NiBSb2 (Cmcm)
functional: r²SCAN+rVV10
V/N: 17.8 Å3/atom

Na2CoAlO4 (P2/m)
functional: r²SCANh
V/N: 9.2 Å3/atom

PdV2S4 (C2/m)
functional: r²SCAN
V/N: 16.6 Å3/atom

MoRu3 (P-6m2)
functional: r²SCAN
V/N: 14.0 Å3/atom

BaLa5Ir3 (C2/m)
functional: r²SCAN
V/N: 35.3 Å3/atom

GeRu2O5 (C2/c)
functional: r²SCAN
V/N: 10.4 Å3/atom

Ga5BiP4 (Pmm2)
functional: r²SCAN+rVV10
V/N: 21.6 Å3/atom

Sr2La2O5 (P-3m1)
functional: r²SCAN
V/N: 17.0 Å3/atom